a-SiO2 with an OH site density of 4.1 sites/nm², Mo(CO)6 adsorbed on a full inhibitor layer of butylphosphonic acid (bound by BuPO3H2 + OH* → PC4H10O3* + H2O; 3.4 per nm²), less one molecule per cell,, supercell area of 1.45 nm²; r2SCAN+rVV10 (remark: not checked against measurements; one patch of a glass that a learned potential made; the slab has a lower form); energy of molecular adsorption, with negative values meaning bound -0.86 eV
a-Si3N4 surface at coverages of 4.3 nm⁻² for F and 4.3 nm⁻² for NH, butanethiol adsorbed, supercell area of 1.16 nm²; ωB97M-V//r2SCAN+rVV10 (remark: not checked against measurements; one patch of a glass that a learned potential made; the slab has a lower form); energy of molecular adsorption, with negative values meaning bound -0.78 eV